Q: What does PBEsol+DMFT give for MAX-phase V2GaC ((10-10) in-plane biaxial strain of -2.4%)?
A: The calculated band gap is 0.0 eV.

Q: What does r²SCAN give for ZrSSe [P6_3mc] (at the lattice parameters of SnSSe)?
A: The mean electron mass is 0.72 electron masses.